C1 Ge3 (space group #156) was studied in GFN1-xTB (tight binding), where its electronic DOS in a window of about ±0.2 eV centered on the Fermi energy equals 0.144 states/eV per atom, its VRH shear modulus G equals 31.02 GPa, its Young's modulus E in the Hill approximation equals 83.90 GPa, its C11 equals 128.5 GPa, its C12 equals 83.03 GPa and its C13 equals 57.18 GPa.
CoNiSi4 (space group P4/mmm) (at 6 GPa) was studied in r2SCAN, where its electronic DOS in a window of about ±0.2 eV centered on the Fermi energy equals 0.167 states/eV per atom.
Within LDA (VWN), C3 Sn2 Zn2 (space group #160) is found to have an electronic DOS in a window of about ±0.2 eV centered on the Fermi energy of 0.146 states/eV per atom.
Nb1 O6 Pb2 Zr1 (space group #99) was studied in AM05, where its electronic DOS in a window of about ±0.2 eV centered on the Fermi energy equals 0.278 states/eV per atom.
Within revPBE, delta-Sb2Te (-0.5% biaxial strain in the (0001) plane) (remark: doubtful) is found to have an electronic DOS in a window of about ±0.2 eV centered on the Fermi energy of 0.090 states/eV per atom.
O1 Zr3 (space group #182) was studied in PBE (remark: doubtful: the average over energy may be far from the value at the Fermi level itself, and can even change the other way), where its electronic DOS in a window of about ±0.2 eV centered on the Fermi energy equals 0.694 states/eV per atom.
Within r2SCAN, Cd1 Se1 Sn1 Te1 (space group #160) is found to have an electronic DOS in a window of about ±0.2 eV centered on the Fermi energy of 0.073 states/eV per atom.
Within LAK, Al1 Cu2 Ru1 (space group #216) is found to have an electronic DOS in a window of about ±0.2 eV centered on the Fermi energy of 0.372 states/eV per atom and a ⟨v_F⟩ of 4.978 10⁵ m/s.
C1 Hf1 N2 Ti2 (space group #156) was studied in LDA, where its electronic DOS in a window of about ±0.2 eV centered on the Fermi energy equals 0.347 states/eV per atom.
Re2 S3 Te1 (space group #156) was studied in rVV10, where its electronic DOS in a window of about ±0.2 eV centered on the Fermi energy equals 0.768 states/eV per atom, its spin polarisation of the electronic states near the Fermi level equals 9.74 % and its maximum site-projected spin moment equals 0.312 μ_B.
C1 Ge1 Si1 (space group #44) was studied in RPBE, where its electronic DOS in a window of about ±0.2 eV centered on the Fermi energy equals 0.078 states/eV per atom.
simple cubic Sn was studied in r2SCAN (remark: doubtful), where its electronic DOS in a window of about ±0.2 eV centered on the Fermi energy equals 0.549 states/eV per atom.
Within PBEsol, LaSbRu2O6 (space group R3) is found to have an electronic DOS in a window of about ±0.2 eV centered on the Fermi energy of 0.684 states/eV per atom.
Within vdW-DF-C09, Fe1 Ge1 Sc1 (space group #189) is found to have an electronic DOS in a window of about ±0.2 eV centered on the Fermi energy of 0.715 states/eV per atom.
Ag1 Mg1 Y1 (space group #189) (on the lattice of YAgGe) was studied in TPSS, where its electronic DOS in a window of about ±0.2 eV centered on the Fermi energy equals 0.960 states/eV per atom.
Al1 Nb1 Ru2 (space group #123) was studied in LDA (VWN), where its electronic DOS in a window of about ±0.2 eV centered on the Fermi energy equals 0.307 states/eV per atom and its ⟨v_F⟩ equals 4.516 10⁵ m/s.